formula & case & theory & remark & result \\
\hline
α-cristobalite SiO2(101) slab with single (Q3) silanols at a coverage of 4.9 nm⁻² & adsorbed product of the step O-GeH3* + O3 → O-GeH2(OOOH)* (earlier: Ge2H6 binds at O-H and loses GeH3 as GeH4; GeH3 = germyl), areal coverage of 0.61 per square nanometer & r2SCAN on r2SCAN+rVV10 geometries & the product may have lower forms & ΔE_vac relative to the adsorbate-free surface 0.06 eV \\
short-circuited TiN(111)/ZrO2(001)/TiN(111) capacitor with a polar Pca2_1 film and Ti-terminated electrodes & 8 cation planes thick, rock-salt TiN strained to fit the film, abrupt single-domain model, polarization counted from cubic fluorite, with 1 O removed for each outermost cation at its top interface, polarized away from the top interface & RPBE on r2SCAN+rVV10 geometries & not checked against measurements; a band edge is near the Fermi level in r2SCAN+rVV10, so carriers may spill into the film & out-of-plane electric field in the film (negative when opposite to the polarization) -4.1 MV/cm \\
a-InGaZnO (In:Ga:Zn = 1:2:1) & Ga atom (bonded to 4 O; 2.00 Å from the defect) at an O vacancy (charge +2; the missing O was bonded to 1 In and 2 Ga; nearest metals Ga at 2.0 Å, In at 2.4 Å, Ga at 3.0 Å, Ga at 3.1 Å and Ga at 3.2 Å) & r2SCAN & such values missed their lab check; a learned potential made the glass & quadrupole interaction constant C_Q of the ⁷¹Ga nucleus -19.4 MHz; electric-field-gradient (EFG) asymmetry η 0.88 \\
amorphous In-Ga oxide (In:Ga = 1:2) & O atom (of a hydroxyl; neighbours Ga at 1.90 Å (which has 4 O), Ga at 1.94 Å (4 O); H at 0.979 Å; 0.98 Å from the defect) at interstitial H (charge +1; as a hydroxyl; nearest metals Ga at 2.4 Å, Ga at 2.4 Å, Ga at 3.0 Å, Ga at 3.1 Å and In at 3.4 Å) & r2SCAN ΔSCF & a learned potential made the glass; without the cell's charged background, about 0.2 eV higher per unit of positive charge & O 1s core-level binding energy shift relative to the O average in the defect-free film 2.40 eV \\